Calculated properties

| Formula | Symmetry | System | Theory | Result |
|---|---|---|---|---|
| V2In | I4/mmm | - | PBEsol+DMFT | largest lasting magnetic moment of any d shell in the paramagnetic regime 0.298 μ_B; maximum equal-time d-shell moment 1.941 μ_B; effective mass enhancement 1.384 |
| Hf2NbVN4 | P3m1, trigonal | C(N) center (next to 3 Nb and 3 V), 1 in 16 | PBEsol+DMFT | largest lasting magnetic moment of any d shell in the paramagnetic regime 0.319 μ_B; maximum equal-time d-shell moment 1.765 μ_B |
| Ag2CdGeS4 | Pmn21, orthorhombic | vanadium-on-silver substitution, 1 in 8 | PBEsol+DMFT | largest lasting magnetic moment of any d shell in the paramagnetic regime 3.697 μ_B; maximum equal-time d-shell moment 3.780 μ_B |
| CoNi2Zn | R-3m, rhombohedral | (11-20) surface plane, 3.8 Å film | PBEsol+DMFT | largest lasting magnetic moment of any d shell in the paramagnetic regime 1.533 μ_B; maximum equal-time d-shell moment 1.841 μ_B; effective mass enhancement 3.678 |
| Y2V2O7 | Fd-3m, cubic | In(V) center, 1 in 8 | PBEsol+DMFT | largest lasting magnetic moment of any d shell in the paramagnetic regime 0.955 μ_B; maximum equal-time d-shell moment 1.544 μ_B |
| MgRh6Si4 | P-6m2, hexagonal | As(Si) center (9-fold site), 1 in 12 | PBEsol+DMFT | largest lasting magnetic moment of any d shell in the paramagnetic regime 0.053 μ_B; maximum equal-time d-shell moment 1.169 μ_B |
| half-Heusler MgNiSb | - | Cd(Mg) center, 25% Cd | PBEsol+DMFT | largest lasting magnetic moment of any d shell in the paramagnetic regime 0.056 μ_B; maximum equal-time d-shell moment 0.906 μ_B |
| YNiAl3 | Pnma, orthorhombic | - | PBEsol+DMFT | largest lasting magnetic moment of any d shell in the paramagnetic regime 0.026 μ_B; maximum equal-time d-shell moment 0.954 μ_B; effective mass enhancement 1.041 |
| CoPtIr2Ge2Si6 | Pm, monoclinic | - | PBEsol+DMFT | largest lasting magnetic moment of any d shell in the paramagnetic regime 0.034 μ_B; maximum equal-time d-shell moment 1.298 μ_B; effective mass enhancement 1.023 |
| IrCo2Al3 | P4/mmm | - | PBEsol+DMFT | largest lasting magnetic moment of any d shell in the paramagnetic regime 0.203 μ_B; maximum equal-time d-shell moment 1.331 μ_B |
| Mn3Ru2CoAs3 | Amm2, orthorhombic | (010) surface plane, 5.5 Å film | PBEsol+DMFT | largest lasting magnetic moment of any d shell in the paramagnetic regime 3.739 μ_B; maximum equal-time d-shell moment 3.850 μ_B |
| PdNiSb | F-43m, cubic | (110) surface plane, 4.1 Å film | PBEsol+DMFT | largest lasting magnetic moment of any d shell in the paramagnetic regime 0.163 μ_B; maximum equal-time d-shell moment 0.989 μ_B; effective mass enhancement 1.408 |
| Fe3GaSi2 | P6/mmm, hexagonal | Co(Fe) center, 16.7% Co | PBEsol+DMFT | largest lasting magnetic moment of any d shell in the paramagnetic regime 1.005 μ_B; maximum equal-time d-shell moment 1.888 μ_B |
| Mn12Ge2SnSi | Fm-3, cubic | - | PBEsol+DMFT | largest lasting magnetic moment of any d shell in the paramagnetic regime 3.298 μ_B; maximum equal-time d-shell moment 3.512 μ_B |
| geikielite (magnesium titanate) | R-3, rhombohedral | - | PBEsol+DMFT | largest lasting magnetic moment of any d shell in the paramagnetic regime 0.023 μ_B; maximum equal-time d-shell moment 1.169 μ_B |
| Mn3Pt | Pm-3m, cubic | (311) surface plane, 5.4 Å film | PBEsol+DMFT | largest lasting magnetic moment of any d shell in the paramagnetic regime 3.828 μ_B; maximum equal-time d-shell moment 3.930 μ_B |
| CrMn2Pt | P4/mmm, tetragonal | Cu(Mn) center, 12.5% Cu | PBEsol+DMFT | largest lasting magnetic moment of any d shell in the paramagnetic regime 3.050 μ_B; maximum equal-time d-shell moment 3.349 μ_B |
| MnAu8Cu2 | C2/m | - | PBEsol+DMFT | largest lasting magnetic moment of any d shell in the paramagnetic regime 3.848 μ_B; maximum equal-time d-shell moment 3.935 μ_B |
| B-tantalum pentoxide | C2/c, monoclinic | Mo(Ta) center, 25% Mo | PBEsol+DMFT | largest lasting magnetic moment of any d shell in the paramagnetic regime 0.853 μ_B; maximum equal-time d-shell moment 1.640 μ_B |
| ZrMnGe | - | slab model of the (001) surface, about 14 Å thick (on the ordered crystal's own axes), with Hf for the outermost Zr | PBEsol+DMFT | largest lasting magnetic moment of any d shell in the paramagnetic regime 0.899 μ_B; maximum equal-time d-shell moment 2.116 μ_B; effective mass enhancement 1.956 |
| wurtzite-stannite Cu2CdSiS4 | - | Cr(Cd) center, 1 in 4 | PBEsol+DMFT | largest lasting magnetic moment of any d shell in the paramagnetic regime 4.541 μ_B; maximum equal-time d-shell moment 4.595 μ_B |
| Y2MnPt3Si4 | P-4m2, tetragonal | v(Pt)[0] center (4-fold site), 30-atom cell | PBEsol+DMFT | largest lasting magnetic moment of any d shell in the paramagnetic regime 2.659 μ_B; maximum equal-time d-shell moment 3.035 μ_B |
| L12 Fe3Ge | - | - | PBEsol+DMFT | largest lasting magnetic moment of any d shell in the paramagnetic regime 1.515 μ_B; maximum equal-time d-shell moment 2.180 μ_B; effective mass enhancement 3.903 |
| MnGa4 | R-3m | Ru substituting for Ga, 1 in 24 | PBEsol+DMFT | largest lasting magnetic moment of any d shell in the paramagnetic regime 0.691 μ_B; maximum equal-time d-shell moment 2.014 μ_B |